bare (111)-oriented iridium surface, surface Ir atom (bonded to 9 Ir, and to I of the adsorbate; level with the adsorbate-free surface's top heavy atom; one of 3 alike) beside reacted HI (split into I (on Ir) and H (on Ir)), coverage 0.98 per nm² / r²SCAN ΔSCF on r²SCAN+rVV10 geometries (remark: its lab check passed, but had no case like this; other products may be lower) / Ir 4f7/2 BE (vs. EF, one-point calibration to experiment) 60.44 eV / ΔEB(Ir 4f7/2) relative to the substrate line -0.37 eV / initial-state contribution to the Ir 4f7/2 core-level shift relative to the substrate peak -0.39 eV / final-state (screening) contribution to the Ir 4f7/2 binding energy shift from the substrate line 0.02 eV